Simulation summary

[r2SCAN+rVV10] SiO2 in non-crystalline form, one CO molecule (remark: not checked against measurements; a learned potential made the glass): activation energy for permeation, from the gas phase to the top of the easiest path through the glass (median of 5 cells) = 0.69 eV, activation energy for permeation with ZPE correction (peak of the most favourable route through the glass, measured from the free gas, median across 5 cells) = 0.74 eV, median of ETS − E_min for diffusion over 5 cells (TS: highest point of the easiest path through the glass, min: lowest-energy site) = 0.99 eV, activation energy for diffusion with ZPE correction (peak of the most favourable route through the glass, measured from the lowest-energy site, median across 5 cells) = 1.02 eV
[r2SCAN] non-crystalline In–Ga–Zn oxide with [In]:[Ga]:[Zn] = 1:3:6, O atom (bonded to 1 In and 2 Ga; to 1 In, 2 Ga and 1 Zn without the defect; 2.24 Å from the defect) at an O vacancy holding one H (charge -1; as H on metal; the missing O was bonded to 2 In, 1 Ga and 1 Zn; nearest metals In at 2.0 Å, Zn at 2.0 Å, Ga at 2.5 Å, In at 2.6 Å and Zn at 3.1 Å) (remark: such values missed their lab check; a learned potential made the glass; the structure isn't a minimum in HSE06; metals trap two of the electrons, and in HSE06 such forms are almost never as stable as charge +1; includes a lasting rearrangement of the glass): C_Q (e²qQ/h) of ¹⁷O = 4.49 MHz, ηQ = 0.43